Compound  Symmetry  Case  Method  Remark  Result
AlB2-type ScB2  -  tin replacing scandium, site fraction 1/8  SCAN+rVV10  -  N(E) within ~0.4 eV of EF 0.286 states/eV per atom
LaCo2BP  I4mm  neutral antisite boron on the phosphorus sublattice, calculated in a cell of 25 atoms  WC  -  N(E) within ~0.4 eV of EF 0.629 states/eV per atom
Y3Sc2InN6  Cm  carbon replacing nitrogen (next to 2 In, 3 Sc and 1 Y), site fraction 1/12  HSE06  -  calculated largest gap near EF 1.165 eV; calculated electronic gap between occupied and empty levels 0.000 eV
Hg2Zn3SeS2Te2  Cm  -  HSE06  -  enthalpy of formation -0.5 eV atom⁻¹
Fe5Co  P-3m1  -  HSE12s  -  calculated band gap 0.0 eV
Sc3PdGa2  P4/mmm  (101) surface, 9.4 Å film  r2SCAN  -  work function Φ 3.6 eV
LuCo3B2  P6/mmm  neutral cobalt vacancy defect, 36-atom supercell, referenced to the pure elements  r2SCAN  -  E_f 2.3 eV
CrMn5  Amm2  -  MACE-MPA-0 (machine-learned potential)  -  Γ-point frequency of the computational cell's topmost phonon branch 194.1 cm-1
Rb2TlFeO4  I-4  -  PBEsol+DMFT  not the ground state  max. long-lived d moment (PM state) 4.609 μ_B; max. instantaneous d moment 4.647 μ_B
PtB  R-3m  palladium replacing platinum, site fraction 1/14  r²SCAN+rVV10  -  energy of substitution 0.2 eV
Sc4Ir3Ag  P4/mmm  neutral iridium vacancy defect (8-fold site), 32-atom supercell, referenced to the pure elements  LDA  doubtful: it includes the strain energy of another functional's geometry  E_f 2.7 eV
SrCuGaN  P4/nmm  neutral Sr vacancy, 32-atom cell, from the pure elements  PBEsol  -  E_f 4.3 eV